amorphous In-Ga-Zn oxide (In:Ga:Zn = 2:1:1), Ga atom (with a share of the trapped electrons; neighbours O at 1.87, 1.95 and 1.96 Å; nearest metal In at 2.66 Å; 1.62 Å from the defect) at an O vacancy with one H 2.3 Å away (charge -1; as H on metal; the missing O was bonded to 1 In, 1 Ga and 1 Zn; the metals nearest to the vacant site are Ga at 1.6 Å, In at 1.8 Å, Zn at 2.6 Å, Zn at 2.9 Å and Ga at 3.4 Å) by r2SCAN ΔSCF (remark: not checked against measurements; a learned potential made the glass; metals trap two of the electrons, and in HSE06 such forms are almost never as stable as charge +1; without the cell's charged background, about 0.2 eV higher per unit of positive charge) → gallium 2p core-level binding energy minus its mean value in the film without defects -0.45 eV
beta-Ga2O3 (C2/m), Hf on Ga's site next to Li on Ga's site, charge -1, on the Ga site with 6 O at 1.94 to 2.07 Å, atom: O with 1 Ga at 1.81 Å, 1 Hf at 1.94 Å and 1 Li at 2.13 Å, 1.9 Å from the defect by r2SCAN ΔSCF (remark: such values missed their lab check) → O 1s core-level shift relative to the same site in the perfect crystal -0.73 eV, O 1s core-level binding energy shift relative to the average over O sites in the perfect crystal -0.95 eV, initial-state component of the oxygen 1s XPS chemical shift, referenced to the same crystallographic site in the defect-free host -0.74 eV, final-state contribution to the O 1s core-level shift relative to the same site in the perfect crystal 0.01 eV
added Ir atom in a-Zr2Al2O7, charge state +1, EF at midgap, averaged over the lowest-energy site of each cell by HSE06 on r2SCAN geometries (remark: not checked against measurements; a learned potential made the glass) → solution energy relative to an isolated Ir atom -3.93 eV
a-In–Ga–Zn–O with cation ratio In:Ga:Zn = 3:1:1, In atom (bonded to 6 O; 3.50 Å from the defect) at an O vacancy with one H 2.2 Å away (charge -1; as H on metal; the missing O was bonded to 4 In; the metals nearest to the vacant site are In at 1.8 Å, In at 2.0 Å, In at 2.4 Å, In at 2.6 Å and In at 3.7 Å) by r2SCAN (remark: such values missed their lab check, which had only other elements; a learned potential made the glass; it may ionize in a larger cell; metals trap two of the electrons, and in HSE06 such forms are almost never as stable as charge +1) → quadrupole coupling constant C_Q of ¹¹⁵In 305 MHz, η (EFG) 0.67
beta-Si3N4, C_Si-C_Si associate, N↑ − N↓ equivalent to 0 μB at q = -2 and 1 μB at q = -3, higher-lying local minimum at q = -2 by r2SCAN (remark: it has rearranged away from the named sites; one charge is never the lowest (negative U); such values missed their lab check) → ΔE_rel at q = -2, initial geometry q = -3 1.23 eV, ΔE_rel at q = -3, initial geometry q = -2 2.31 eV
a-InGaZnO4 obtained at a quenching rate of 3 K ps⁻¹, O atom (neighbours Ga at 1.82 Å (which has 4 O), Zn at 2.03 Å (4 O), In at 2.10 Å (6 O)), undefected host, quenched structure no. 5, broadening width 1 eV, energies corrected to reproduce the experimental peak in ZnO by LAK with a full core hole on r2SCAN geometries (remark: not checked against measurements; a learned potential made the glass) → cross section at the 1st of 2 maxima in the O K-edge NEXAFS spectrum 1.06 Mb, σ_peak (O K-edge, 2nd of 2 peaks) 0.81 Mb
H-terminated diamond(100)-(2×1) with one H per dimer atom, etch step Cl2(g) → 2 Cl (near the surface, with no covalent bond to it), with none of the surface's bonds parted (the first reaction of Cl2 near the C-C dimer bond of (*C)2(*CH)CH), 1.01 nm² supercell by HSE06-D3(BJ)//r2SCAN+rVV10 with a ωB97M-V cluster correction (remark: not checked against measurements) → pre-reaction adsorption energy, negative for a bound state -0.21 eV
Ta2N (P-31m), dissolved V, rich limits set by the pure elements or spontaneous vacancies, ignoring other compounds by optB86b-vdW on r2SCAN geometries (remark: not checked against measurements) → Ta-rich equilibrium activation enthalpy of interstitial diffusion, with its most stable site as the zero of energy 6.80 eV, N-rich equilibrium activation enthalpy of interstitial diffusion, with its most stable site as the zero of energy 8.35 eV